Q: What does the study of a defect (r2SCAN, against HSE06's band edges) give for N incorporated on the O sublattice in Bi2Ge3O9 (space group #176)?
A: The defect's formation energy in mid-gap, under the growth that favours it is 2.51 eV.

Q: What does the study of a defect (r2SCAN, against HSE06's band edges) give for interstitial O in ferroelectric orthorhombic hafnium oxide?
A: The defect's formation energy in mid-gap, under the growth that favours it is 1.15 eV and the interstitial's formation energy in mid-gap, from its element is 0.05 eV.

Task: estimate the the study of a defect (r2SCAN, against HSE06's band edges) result for Ru incorporated on the Mo sublattice in Cu4Mo5O17 (space group #2).
Answer: defect's formation energy in mid-gap, under the growth that favours it 1.58 eV

Task: estimate the the study of a defect (r2SCAN+rVV10, against HSE06's band edges) result for Ga incorporated on the Ge sublattice in ordered GeSe0.25S0.75 (space group #2).
Answer: defect's formation energy in mid-gap, under the growth that favours it 0.86 eV